Computed values

| Crystal | Space group | Case | Theory | Remark | Isotropic hyperfine constant a_iso of vanadium-51 [MHz] | Axial anisotropy (A∥ − A_iso)/2 of the ⁵¹V hyperfine tensor [MHz] |
|---|---|---|---|---|---|---|
| 4H-SiC | P63mc | vanadium (V, which isn't a vacancy) on Si's site next to a vacancy of C, 4H polytype, charge +2, spin 1/2, on the hexagonal site of C and the quasi-cubic site of Si, about Cs symmetry, nucleus: V with 3 C at 1.93 to 2.06 Å, part of the defect and with the most spin | HSE06 | transition-metal guests' couplings missed their lab check; the orbital term is left out, and may be large | -64.3 | -82.6 |